Zr2Ru4PbSn (P4/mmm), (113) facet
functional: r²SCAN
work function Φ: 3.92 eV

Co3Rh3Al2 (P4/mmm), (104) facet
functional: r²SCAN
work function Φ: 4.78 eV

CsZr4In2Ga2 (Cmmm), (010) facet
functional: r²SCAN
work function Φ: 1.92 eV

Cd2Pb3Bi (I41/amd), (107) surface
functional: r²SCAN
work function Φ: 3.85 eV

BiSn5Se6 (P-1), (100) facet
functional: rev-vdW-DF2
work function Φ: 4.34 eV

molybdenum monoboride (MoB) (Pnma), (410) facet
functional: r²SCAN
work function Φ: 4.76 eV

Nb4Al (Fmmm), (113) facet
functional: r²SCAN
work function Φ: 4.06 eV

Zr5Al2C3 (R-3m), (01-12) facet
functional: r²SCAN
work function Φ: 3.36 eV